DFT results

the gas-phase reaction Rh(C5Me5)(cod) + H2 → RhH(cod) + C5Me5H, cod: 1,5-cyclooctadiene by PBE0-D3(BJ) (remark: not checked against measurements) -> ΔH_298K for the reaction 213.8 kJ mol⁻¹, ΔS of reaction at T = 298 K and p = 1 bar 82 J/(mol K)
gas-phase reaction Si(CH3)3(NHSi(CH3)3) + SiF(OSiH3)3 → SiF(CH3)3 + Si(CH3)3(NHSi(OSiH3)3), second reactant: a molecular model of a fluoride; surface modeled: silica by r2SCAN-D4//ωB97X-D3(BJ) (remark: not checked against measurements) -> 298 K reaction enthalpy -21.9 kJ mol⁻¹
gas-phase protolysis Cu(acac)2 + HI → Cu(acac)I + Hacac, Hacac: acetylacetone (enol), acac: acetylacetonate by PW6B95-D3(BJ)//ωB97X-D3(BJ) (remark: the same calculation in ωB97M-V missed its lab check on transition metals' reaction enthalpies) -> 298 K reaction enthalpy -12.7 kJ mol⁻¹
gas-phase reaction CH3CH2SH + cyclo[CH2SiH2CH2SiH2] → CH3CH2SSiH2CH2SiH2CH3, second reactant: a molecular model of a carbosilane ring of two Si; surface modeled: a low-k organosilicate by PW6B95-D3(BJ)//ωB97X-D3(BJ) (remark: not checked against measurements) -> 298 K reaction enthalpy -135.1 kJ mol⁻¹
gas-phase reaction AlH2(nPr) → AlH + C3H8 by ωB97M(2)//PBE0-D3(BJ) (remark: not checked against measurements) -> ΔH_298K for the reaction 101.4 kJ mol⁻¹
gas-phase reaction Hacac → CH3C(O)CHC(CH2)OH + H, Hacac: acetylacetone (enol) by PBE0-D3(BJ) (remark: not checked against measurements) -> ΔH_298K of reaction 368.8 kJ mol⁻¹, molar reaction entropy at 298 K, 1 bar 109 J/(mol K)
gas-phase reaction ScCp2Cl → ScCpCl + Cp by r2SCAN+rVV10//PBE0-D3(BJ) (remark: not checked against measurements) -> ΔH_298K of reaction 404.3 kJ mol⁻¹
gas-phase reaction MoOF4 + Si(NH2)(OSiH3)3 → MoO(NHSi(OSiH3)3)F3 + HF, second reactant: a molecular model of an amino group on oxide; surface modeled: silicon oxynitride by PW6B95-D3(BJ)//ωB97X-D3(BJ) (remark: not checked against measurements; the new group bends back onto the metal, which a surface may not allow) -> 298 K reaction enthalpy 1.6 kJ mol⁻¹
gas-phase reaction Cu(Me-amd) → CuH + CH3NC(CH3)NCH2, Me-amd: N,N'-dimethylacetamidinate by PBE0-D3(BJ) (remark: not checked against measurements) -> ΔH_298K of reaction 168.4 kJ mol⁻¹, molar reaction entropy at 298 K, 1 bar 147 J/(mol K)
gas-phase reaction SiI3N(CH3)2 → SiI2N(CH3)2 + I by ωB97M-V//PBE0-D3(BJ) -> ΔH_298K of reaction 277.6 kJ mol⁻¹
gas-phase reaction cyclo[CH(CH3)CH2CH2CH2CH2CH2] → cyclo[CH(CH3)CH2CH2CH2CHCH] + H2 by RPBE//PBE0-D3(BJ) (remark: not checked against measurements) -> ΔH_298K of reaction 99.3 kJ mol⁻¹
the gas-phase ligand exchange MoCl5 + Si2H6 → MoHCl4 + SiH3SiH2Cl by CCSD(T)//ωB97X-D3(BJ) (remark: not checked against measurements) -> 298 K reaction enthalpy -27.8 kJ mol⁻¹